- gaseous Si(iBu)F3, name: trifluoro(isobutyl)silane: G0W0@ωB97X-D3(BJ)//ωB97X-D3(BJ) electron binding energy of occupied level 13, numbered downward from the highest with degenerate levels taken together 16.6 eV, electron binding energy of occupied level 14, numbered downward from the highest with degenerate levels taken together 17.2 eV, electron binding energy of occupied level 15, numbered downward from the highest with degenerate levels taken together 18.1 eV, electron binding energy of occupied level 16, numbered downward from the highest with degenerate levels taken together 19.5 eV, electron binding energy of occupied level 17, numbered downward from the highest with degenerate levels taken together 19.9 eV
- ZrSSe (Se-Zr-S from the bottom) on ZrS₂ bilayer midway between AbC AcB and AbC BaC stacking, site letters run upward, cations lowercase and anions uppercase, layers constrained to equal in-plane lattice constants: HSE06-D3(BJ) on r²SCAN+rVV10 geometries (remark: not checked against measurements) Δφ (electrostatic potential in vacuum, above minus below) 39.3 mV
- an intermediate of the gas-phase ligand exchange RhF6 + SiH2I2 → RhF5I + SiH2FI, quartet, whose only reacting bonds are the old Rh-F and the new Si-F: PBE0-D3(BJ)//ωB97X-D3(BJ) (remark: not checked against measurements) enthalpy change from the free reactants at 298 K -244.9 kJ/mol
- C dangling bond (backed by three Si, a C adatom over a second-layer C) with added H near the interface of nitrided SiO2 on the polar faces of 4H-SiC, interface 1, 4H-SiC(0001) (Si face) against nitrided a-SiO₂, site 0.4 Å into the SiO₂: r²SCAN (remark: one site in one model; one charge is only metastable; a lower structure may be missing; the defect moves or rebonds away from this site; a nearby site is lower; a lower state of another sort isn't counted; the same calculation in HSE06 missed its lab check) Et − Ev (+2/+1), 4H-SiC -0.23 eV